At the DFT-PBEsol level, the (110) surface of PtAg3Zn4 (space group P4/mmm) (6.1 Å film) shows an electron work function of 4.57 eV. According to DFT-r2SCAN, In2Al5GaP6Sb2 (space group Cm) has a mean separation ⟨d⟩ between gallium and its 4 closest neighbors of 2.503 Å and a mean separation ⟨d⟩ between aluminum and its 4 closest neighbors of 2.480 Å. According to DFT-r2SCAN, the SnAu9(010) surface (space group C2/m, no. 12) (4.2 Å film) has an electron work function of 4.97 eV. According to DFT-PBEsol, InSc2F7 (space group Cmmm, no. 65) has an atomic volume of 14.2 A^3/atom.